First-principles data

crystal; system; functional; remark; ¹⁴N isotropic hyperfine coupling constant [MHz]; nitrogen-14 anisotropic hyperfine parameter (A∥ − a)/2 [MHz]; e²Qq/h (¹⁴N) [MHz]; Voronoi atomic spin population ρ [electrons]
β-trisilicon tetranitride; phosphorus-on-silicon substitution (PSi), charge 0, spin 1/2, about C1 symmetry, nucleus: N with 1 P at 1.68 Å and 2 Si at 1.74 to 1.76 Å, 1.68 Å from the atom with the most spin; DD-PBE0 on HSE06 geometries; this charge is never the stable one; 52.4; 2.24; -2.85; 0.076